GLLB-SC run on WMoS2Se2 (space group P3m1), at 1.5 GPa finished: hole mass (harmonic mean over directions) = 0.770 m_e
DFT-PBE run on ordered GaP0.2As0.8 (space group R3m) finished: hole mass (harmonic mean over directions) = 0.064 m_e
mBJ run on MgInAlO4 (space group R3m) finished: hole mass (harmonic mean over directions) = 3.024 m_e
PBEsol+D3(BJ) run on rock-salt strontium sulfide, +3% uniaxial strain along [001], other dimensions held finished: hole mass (harmonic mean over directions) = 0.496 m_e, energy relative to the unstrained cell = 8.998 meV/atom, uniaxial stress, positive in tension = 3.508 GPa
mBJ run on wurtzite cadmium selenide (space group P6_3mc) finished: hole mass (harmonic mean over directions) = 0.424 m_e; vs experiment: hole mass 0.6 m_e
DFT (LDA) run on Sc2In2AlN5 (space group Imm2) (remark: doubtful) finished: hole mass (harmonic mean over directions) = 0.440 m_e
PBE+D3(BJ) run on 1T-hafnium disulfide, -1% uniaxial strain along [1-100] finished: hole mass (harmonic mean over directions) = 0.665 m_e, energy relative to the unstrained cell = 1.008 meV/atom, uniaxial stress, positive in tension = -1.413 GPa
DFT-PBEsol run on Ga5AlN6 (space group R3) finished: hole mass (harmonic mean over directions) = 0.470 m_e, shear modulus (Hill average) = 108.7 GPa, Young's modulus (Hill average) = 274.1 GPa, elastic constant C11 = 349.3 GPa, elastic constant C12 = 129.6 GPa
GLLB-SC run on KBiTi2O6 (space group Fm-3m), at 8 GPa (remark: doubtful) finished: hole mass (harmonic mean over directions) = 1.736 m_e
DFT (LDA) run on NaLiCl2 (space group P4/mmm) finished: hole mass (harmonic mean over directions) = 1.090 m_e, shear modulus (Hill average) = 21.21 GPa, Young's modulus (Hill average) = 52.90 GPa, elastic constant C11 = 61.94 GPa, elastic constant C12 = 28.08 GPa
PBEsol+D3 run on α-BeCl2 (space group Ibam), +1.2% biaxial strain in the (001) plane finished: hole mass (harmonic mean over directions) = 3.189 m_e
DFT (LDA) run on scandium(III) selenide (space group R-3m) finished: hole mass (harmonic mean over directions) = 0.685 m_e, shear modulus (Hill average) = 23.31 GPa, Young's modulus (Hill average) = 58.33 GPa, elastic constant C11 = 111.0 GPa, elastic constant C12 = 27.04 GPa